First-principles data

## ordered Hg0.5Zn0.5Se0.75Te0.25 (R3m)
Stillinger-Weber (force field) results
volume: 27 Å^3/atom

## Be2PN3 (Cmc2_1), at 2.5 GPa
HSE06+BSE results
index of refraction n at a wavelength of 589 nm accounting for electron-hole attraction: 2.148

## In3AlPAs3 (Cm)
PBE0 results
calculated band gap: 1.6 eV

## Pt2PdFe (P4/mmm)
DFT-PBEsol results
stiffness matrix element C33: 303.1 GPa
stiffness matrix element C44: 109.9 GPa
largest single-site spin moment (m_max): 3.250 μ_B
Hill-averaged Poisson ratio: 0.337
isotropic aggregate V_P: 4.682 km s⁻¹
transverse sound velocity v_t of the polycrystalline aggregate: 2.322 km s⁻¹

## Ti4WRu3 (P4/mmm)
MACE-MPA-0 (machine-learned potential) results
bulk modulus B_0: 209 GPa

## ScInW2O8 (P-3m1)
DFT-PBEsol results
bulk modulus B_0: 39 GPa

## Lu3YC2F4 (Cm)
PET-MAD-S 1.6 (machine-learned potential) results
remark: without LO-TO splitting
highest-frequency Γ mode without LO–TO splitting: 596 cm-1

## NiCuRu2 (Pmm2)
DFT-r2SCAN results
ρ(300 K): 13 μΩ cm

## ScRhPt2 (P4/mmm), +2% uniaxial strain along [100]
HISS results
calculated band gap: 0.0 eV

## TaNa3S2Se2 (Fmm2)
DFT-HSE06 results
calculated band gap: 2.7 eV

## ordered Mg0.5Cd0.5Se0.5S0.5 (Cc)
DFT-PBEsol results
formation energy from the elements: -1.0 eV/atom

## AlInBP3 (Cm)
AM05 results
m_e*: 0.34 m_0

## LaSF (P6_3/mmc)
DFT-r2SCAN results
formation energy from the elements: -3.4 eV/atom

## ordered ZnS0.5Se0.5 (Pmm2)
HSEsol results
calculated band gap: 2.6 eV

## CaY2SnN (P4/mmm)
DFT-PBEsol results
remark: without LO-TO splitting
highest-frequency Γ mode without LO–TO splitting: 396 cm-1

## Mg2GaGe (R3m)
DFT-PBEsol results
θ_D from the mean sound velocity: 196.9 K

## ordered Ga0.25Al0.75P0.5Sb0.5 (Cm)
DFT-PBEsol results
lowest Γ-point phonon frequency excluding acoustic modes (imaginary reported as negative): 51.02 cm-1

## gamma′-Co3Ti, under biaxial strain of -3.6% in the (111) plane, other dimensions fixed
DFT-PBEsol results
magnetization M: 0.0 μB per atom

## SrPtO3 (P63mc)
DFT-r2SCAN results
calculated smallest valence-to-conduction band gap at the same k-point: 2.414 eV

## ordered PbGe0.5Sn0.5 (P3m1), (0001) in-plane biaxial strain of -2.4%
r2SCAN+SOC results
calculated band gap: 0.0 eV

## TiTeSe (Cm)
r2SCAN+rVV10 results
formation energy from the elements: -1.1 eV/atom

## K2CaCl4 (C2/m)
MACE-MPA-0 (machine-learned potential) results
bulk modulus B_0: 17 GPa

## CuAu-ordered InCuS2 (P-4m2), on the lattice of YCuS2
optB88-vdW results
average DOS within approximately ±0.4 eV of the Fermi level: 0.498 states/eV per atom

## AgBa2As (Fm-3m), using the Sr2AgAs cell parameters
HSE03 results
calculated band gap: 0.3 eV